First-principles data

At the DFT (PBE) level, TiCuRbN₂ (P-4m2, tetragonal) (uniaxial ε_[100] = +3%, ε⊥ = 0) shows an effective mass of electrons of 0.41 m0. At the DFT (PBEsol) level, BaB₂ZrO₆ (R-3, rhombohedral) (-2% (0001) biaxial strain) (remark: doubtful) shows an effective mass of electrons of 1.68 m0. According to DFT (PBEsol), a freestanding sheet of PtZrS₂Se₂ (biaxially strained in plane by +3.2%) (remark: doubtful: the k-points may have missed a band edge, or a crossing of bands) has an effective mass of electrons of 0.44 m0. According to DFT (PBEsol), Ga₂LiNaSe₄ (C222₁, orthorhombic) (+1% axial strain in the [010] direction) has an effective mass of electrons of 0.25 m0. According to DFT (PBEsol), Zn₇MgSe₈ (Pm, monoclinic) has an effective mass of electrons of 0.10 m0. According to PBE+D3(BJ), TiHfCl₈ (P2, monoclinic) (remark: doubtful) has an effective mass of electrons of 4.82 m0. At the DFT-LDA level, Mg₂SSe (P4/mmm, tetragonal) (+0.75% axial strain in the [110] direction) shows an effective mass of electrons of 0.31 m0. According to r2SCAN meta-GGA, Al₂GaInSe₆ (Cm, monoclinic) has an effective mass of electrons of 0.28 m0. At the DFT (PBE) level, Cd5HgS3Se3 (Cm) shows an effective mass of electrons of 0.05 m0. According to DFT (PBEsol), Zr₂HfO₆ (Immm, orthorhombic) (at 4.5 gigapascals) has an effective mass of electrons of 0.78 m0. At the DFT (PBEsol) level, cubic WO₃ (+0.75% (110) biaxial strain) (remark: doubtful) shows an effective mass of electrons of 0.23 m0. Measurements on unstrained WO3 (P21/c) find an electron mass of 0.9 m_e (298 K, approximate value). At the DFT (PBE) level, AlLuN₂ (I4₁/amd, tetragonal) (remark: doubtful) shows an effective mass of electrons of 0.32 m0.